Simulation summary

The reaction Al* + 3 F* + 3 Sn(acac)2(g) → Al vacancy + Al(acac)3(g) + 3 SnF(acac)(g) at a top Al atom (originally bonded to 3 O and 3 F) on fluorinated alpha-Al2O3(0001), 15.3 F/nm² (1.37 nm² surface cell) was studied in ωB97M-V//r²SCAN+rVV10 (remark: r2SCAN+rVV10 missed its lab check on which materials etch), where its overall reaction energy per atom removed equals 2.89 eV.

Within RPBE//r²SCAN+rVV10, the reaction Al* + 3 F* + 2 Sn(acac)2(g) → Al vacancy + AlF(acac)2(g) + 2 SnF(acac)(g) at a top Al atom (originally bonded to 5 F) on five-coordinate site of α-AlF3(01-12) (1.92 nm² surface cell) (remark: r2SCAN+rVV10 missed its lab check on which materials etch) is found to have an overall reaction energy per atom removed of 1.59 eV.